DFT results

rev-vdW-DF2 run on Pt3TiTeSe7 (Cm) finished: electronic density of states near the Fermi level (within about 0.4 eV) = 0.262 states/eV per atom
PBEsol run on Sc4RhPt2Pd (R-3m), neutral Sc-on-Pd antisite, 32-atom cell finished: electronic density of states near the Fermi level (within about 0.4 eV) = 0.768 states/eV per atom
LDA run on SrMg2As2 (10-11) surface (P-3m1), 16.9 Å film (remark: doubtful: it includes the strain energy of another functional's geometry) finished: E_surf = 0.6 J/m²
vdW-DF2 run on Ag3Br2Cl2 (P-1) (remark: without LO-TO splitting) finished: highest optical phonon frequency at Γ = 167 cm-1
r2SCAN run on ScNi2Si (P63/mmc), neutral vacant Ni site, 32-atom cell finished: electronic density of states near the Fermi level (within about 0.4 eV) = 0.506 states/eV per atom
AM05 run on La3SeS2 (P-3m1) finished: electronic density of states near the Fermi level (within about 0.4 eV) = 0.576 states/eV per atom
HSE03 run on Ba4Ga2O (P21/m) finished: electronic density of states near the Fermi level (within about 0.4 eV) = 0.667 states/eV per atom
PET-OMat-S (machine-learned potential) run on SbAsAg2Se4 (P2/m) finished: volume = 23 Å3/atom
r2SCAN run on AuBi2As (R3m) finished: electronic density of states near the Fermi level (within about 0.4 eV) = 0.413 states/eV per atom
rSCAN run on Mg2Pb3S3Se2 (R-3m) (remark: doubtful: it includes the strain energy of another functional's geometry) finished: formation enthalpy = -1.0 eV/atom
LDA run on MoFe2Pt3 (P4/mmm), (110) surface, 7.6 Å film finished: magnetic moment = 1.1 μ_B/atom
PET-OMat-S (machine-learned potential) run on Nb2Co3Ag (Ama2), neutral Nb-on-Ag antisite, 36-atom cell, from the pure elements finished: ΔEf = -1.2 eV